First-principles data

formula	case	theory	average distance between the defect S atom and 3 neighboring C atoms [Å]
4H-SiC	S replacing Si, polytype 4H, total charge Q = 0, local symmetry Cs	HSE06 at r²SCAN's lattice	1.803